Computed values

Q: What does TASK on r2SCAN+rVV10 geometries give for Ru-doped 2H-MoS2 (P63/mmc) with 4.17% of Mo sites substituted (7.7×10²⁰ cm⁻³) (bulk layered crystal, periodic neutral dopants, undoped r2SCAN+rVV10 lattice, site symmetry mm2, no SOC) (remark: not checked against measurements; another form is close in energy, and other methods may prefer it; the valence band edge is ill-defined)?
A: The mean energy of the Ru d level in the conduction band (above the valence band edge) is 1.26 eV, the bottom of the Ru d level in the conduction band (above the valence band edge) is 0.97 eV, the top of the Ru d level in the conduction band (above the valence band edge) is 1.44 eV, the filling of the Ru d level in the conduction band is 0.0 % and the share on Ru of the Ru d level in the conduction band is 34 %.